1. ZrTaN2 (P3m1), at 6 GPa: LAK N(E) within ~0.2 eV of EF 0.677 states/eV per atom, average vF 2.981 10⁵ m/s
2. VBiLi2O6 (P4/m), same cell size and shape as Li2BiNbO6: r2SCAN (remark: doubtful) N(E) within ~0.2 eV of EF 0.133 states/eV per atom
3. PdSb4 (Ccce): PBEsol N(E) within ~0.2 eV of EF 0.602 states/eV per atom
4. FeCaSr2O4 (Pmmm): PBE N(E) within ~0.2 eV of EF 0.243 states/eV per atom, spin polarisation in the vicinity of the Fermi level -28.04 %, maximum spin magnetic moment on a single atom 2.860 Bohr magnetons